DFT results

ωB97X-D3(BJ) gives Ga(C2H5)3 + CH3 → Ga(C2H4)(C2H5)2 + CH4 (abstraction, gas phase) a r(C–H) of the reacting bond in the first reactant of 1.10 Å, a MBO of the reacting C–H bond in reactant 1 of 0.97, a first reactant's Hirshfeld charge on gallium of 0.50 e and a Hirshfeld (stockholder) charge on the carbon atom at the site of reaction in the first reactant of -0.13 e.

ωB97X-D3(BJ) gives the reactant complex of the gas-phase abstraction Ru(CH2CHCHCH2)(PhEt) + Br → Ru(cyclo[C(CH2CH2)CHCHCHCHCH])(CH2CHCHCH2) + HBr (doublet; PhEt: ethylbenzene) a length of the C–H bond that is cleaved in the reaction of 1.10 Å, a C-H MBO (bond broken on reaction) of 0.97, a bromine–hydrogen distance for the bond that the reaction forms of 3.50 Å and a Mayer bond order of the new Br–H bond made by the reaction of 0.00.